- CsReSe$_{4}$ (space group I4$_{1}$/amd): DFT-PBE hole effective mass m$_{h}$* harmonically averaged over directions 0.725 m₀